{"formula": "Y4PI5", "sg": "#12", "xc": "r2SCAN+rVV10", "unscreened plasma energy of free electrons [eV]": 1.90, "least unscreened plasma energy over polarisations [eV]": 0.65, "lowest plasmon [eV]": 16.29, "sunlight absorbed by an opaque piece [%]": 66, "daylight through a 10 nm film [%]": 55, "width of hyperbolic range [eV]": 0.65}
{"formula": "BaAg5S4", "sg": "#2", "xc": "r2SCAN+rVV10", "elastic constant (C11) [GPa]": 42.7, "elastic constant (C12) [GPa]": 32.4, "elastic constant (C13) [GPa]": 24.8, "elastic constant (C22) [GPa]": 56.6, "elastic constant (C23) [GPa]": 28.5, "elastic constant (C33) [GPa]": 54.0}
{"formula": "perovskite iron titanium trioxide", "sg": "#62", "xc": "r2SCAN+U", "mean electron effective mass [electron masses]": 1.50}
{"formula": "EuMnI4", "sg": "#10", "xc": "r2SCAN+U", "Neel temperature [K]": 10, "mean field temperature [K]": 15, "magnon bandwidth [meV]": 2.7, "fastest magnon speed [km/s]": 0.40, "slowest magnon speed [km/s]": 0.33}
{"formula": "Ba2NiPt4Sn3", "sg": "P-4m2", "xc": "DFT (r2SCAN)", "states at Fermi level with spin-orbit coupling [per eV per atom]": 0.55}
{"formula": "ZnF2", "sg": "Pbcn", "xc": "DFT (r2SCAN)", "electron mass (along c) [m_e]": 0.44, "electron mass (along b) [m_e]": 0.45, "electron mass (along a) [m_e]": 0.46}
{"formula": "Sr3TcN3", "sg": "#148", "xc": "DFT (r2SCAN)", "electrons per atom (filled shells, Tc 4d)": 5.3, "band centre from the Fermi level (filled shells, Tc 4d) [eV]": -4.80, "electrons per atom (filled shells, N 2p)": 4.4, "band centre from the Fermi level (filled shells, N 2p) [eV]": -4.00}
{"formula": "C8H20Cl4N2Pb", "sg": "#14", "xc": "r2SCAN+rVV10", "bulk modulus [GPa]": 16}